trigonal LiNbO₃, W atom occupying a Nb lattice site (W_{Nb}), 1 in 8 by r²SCAN+rVV10 (remark: doubtful) -> total magnetic moment per cell 0.333 Bohr magnetons, largest on-site spin moment 0.158 Bohr magnetons
Mo₄S₂AsTe₅ (P3m1, trigonal), far pair by r2SCAN (remark: doubtful: the moment doesn't fit the electron count, so bands are partly filled on this k-mesh) -> total magnetic moment per cell 1.062 Bohr magnetons, largest on-site spin moment 0.161 Bohr magnetons
WMoSTe3 (P3m1), neutral Te vacancy (site 3 of 3), 24-atom cell by r²SCAN+rVV10 (remark: doubtful) -> total magnetic moment per cell 0.125 Bohr magnetons, largest on-site spin moment 0.032 Bohr magnetons
CdI2-type MgBr2 (P-3m1), Te substituting for Br, under -0.5% of biaxial strain in the (0001) plane, 1 in 18 by r²SCAN+D3(BJ) -> total magnetic moment per cell 1 Bohr magnetons, largest on-site spin moment 0.415 Bohr magnetons
W4S7Se (P3m1), neutral W vacancy (site 1 of 4), 48-atom cell by PBE (remark: doubtful) -> total magnetic moment per cell 0.000 Bohr magnetons
Nb₄VS₈ (P6₃/mmc, hexagonal), neutral Nb vacancy defect (Va_{Nb}) (site 2 of 2), 26-atom cell by PBEsol -> total magnetic moment per cell 2.619 Bohr magnetons, largest on-site spin moment 1.221 Bohr magnetons
ordered Mg₀.₅Zn₀.₅O (P4/mmm, tetragonal), Cu atom occupying a Mg lattice site (Cu_{Mg}), 1 in 8 by PBEsol -> total magnetic moment per cell 1 Bohr magnetons, largest on-site spin moment 0.602 Bohr magnetons
ordered W₀.₅Mo₀.₅Se₂ (P6̄m2, hexagonal), Sb atom occupying a Se lattice site (Sb_{Se}) (next to 3 Mo), 1 in 16 by PBEsol (remark: doubtful) -> total magnetic moment per cell 0.191 Bohr magnetons, largest on-site spin moment 0.037 Bohr magnetons
α-quartz SiO2 (P3121), H substituting for O, 1 in 18 by optB86b-vdW -> total magnetic moment per cell 1 Bohr magnetons, largest on-site spin moment 0.273 Bohr magnetons
ordered Ge₁.₅Si₁.₅N₄ (Pm, monoclinic), Al atom occupying a Ge lattice site (Al_{Ge}) (site 2 of 3), 1 in 6 by PBE (remark: doubtful) -> total magnetic moment per cell 0.055 Bohr magnetons, largest on-site spin moment 0.100 Bohr magnetons
rutile TiO2 (P42/mnm), neutral F interstitial, 24-atom cell by LDA -> total magnetic moment per cell 1 Bohr magnetons, largest on-site spin moment 0.486 Bohr magnetons
MgCo₂S₄ (Fd3̄m, cubic), neutral Cu at an interstitial site (Cuᵢ), 28-atom cell by r2SCAN -> total magnetic moment per cell 0.906 Bohr magnetons, largest on-site spin moment 0.820 Bohr magnetons
AlBP₂ (P4̄m2, tetragonal), Si atom occupying a P lattice site (Si_{P}), 1 in 16 by PW91 (remark: doubtful) -> total magnetic moment per cell 0.342 Bohr magnetons, largest on-site spin moment 0.097 Bohr magnetons
SnSiO4 (P2), N substituting for O (site 2 of 6), 8.33% N by mBJ -> total magnetic moment per cell 1 Bohr magnetons, largest on-site spin moment 0.640 Bohr magnetons
CsBC₇ (Amm2, orthorhombic), neutral O at an interstitial site (Oᵢ), 36-atom cell by PBEsol (remark: doubtful: the moment doesn't fit the electron count, so bands are partly filled on this k-mesh) -> total magnetic moment per cell 1.104 Bohr magnetons, largest on-site spin moment 0.677 Bohr magnetons
CuAu-ordered Ga₀.₅Al₀.₅N, neutral Ga vacancy defect (Vac_{Ga}), 32-atom cell by PBEsol+D3 -> total magnetic moment per cell 3 Bohr magnetons, largest on-site spin moment 0.224 Bohr magnetons